Computed values

With DFT-r2SCAN, we obtain for ordered In₀.₈Ga₀.₂P [I4̄] a conduction-band effective mass of 0.09 m_e.